- potassium hexabromoselenate (Fm-3m), (001) in-plane biaxial strain of -0.5%: DFT-PBEsol density 3.832 g/cm³, mean distance to the nearest neighbour 2.803 Å, shortest distance from Se to its first shell of neighbours 2.563 Å, longest distance from Se to its first shell of neighbours 2.566 Å, strain normal to the (001) plane 0.513 %
- ZnHfF6 (Fm-3m), (110) in-plane biaxial strain of -2.4%: DFT-PBE density 4.519 g/cm³, mean distance to the nearest neighbour 1.996 Å, shortest distance from Zn to its first shell of neighbours 1.971 Å, longest distance from Zn to its first shell of neighbours 2.058 Å, strain normal to the (110) plane 2.538 %